Calculated properties

| formula | space group | system | functional | remark | result |
|---|---|---|---|---|---|
| InGaZnO4 in the amorphous phase | - | O atom (neighbours Ga at 1.89 Å (which has 4 O), Zn at 2.06 Å (4 O), Zn at 2.08 Å (3 O), In at 2.17 Å (5 O); 2.83 Å from the defect) at interstitial H (charge -1; as H on metal; nearest metals Zn at 1.6 Å, Zn at 1.7 Å, Zn at 3.0 Å, Ga at 3.1 Å and Zn at 3.2 Å) | LAK ΔSCF on r2SCAN geometries | not checked against measurements; a learned potential made the glass; usually not the lowest form at this charge; without the cell's charged background, about 0.2 eV higher per unit of positive charge | core-electron binding energy shift ΔCEBE of O 1s from the O mean in the defect-free film 0.29 eV |
| α-quartz SiO2 | P3221 | Al on Si's site next to C on O's site, charge +1, atom: O with 1 C at 1.29 Å and 1 Si at 1.74 Å, 1.3 Å from the defect | PBEsol ΔSCF on r2SCAN geometries | such values missed their lab check; less sure, as charge may have moved towards the hole | ΔBE(O 1s) vs. defect-free bulk 2.66 eV |